DFT results

1. Si₂GeSn [R3m], +1.6% biaxial strain in the (0001) plane: GFN1-xTB (tight binding) energy difference ΔE with respect to the unstrained lattice 5.104 meV atom⁻¹, mean in-plane stress (negative in compression) 2.067 GPa
2. Pt₅Ag [P4/mmm]: HSE12 (remark: without LO-TO splitting) maximum zone-center phonon frequency (no LO-TO splitting) 194 cm⁻¹